ZnInRhO$_{4}$ in Imma by r²SCAN -> Zn 3d electron count per atom (filled states) 9.9, Zn 3d-band center vs. VBM (occupied states) -5.78 eV, In 5s electron count per atom (filled states) 0.5, In 5s-band center vs. VBM (occupied states) -6.06 eV, In 5p electron count per atom (filled states) 0.7, In 5p-band center vs. VBM (occupied states) -5.09 eV
Pd7AgAu4 in P-1 by r²SCAN -> Pd 4d electron count per atom (filled states) 9.4, band center ε_4d − E$_{F}$ of occupied Pd states -2.03 eV, Ag 4d electron count per atom (filled states) 9.8, band center ε_4d − E$_{F}$ of occupied Ag states -4.03 eV, Au 5d electron count per atom (filled states) 9.7, band center ε_5d − E$_{F}$ of occupied Au states -3.91 eV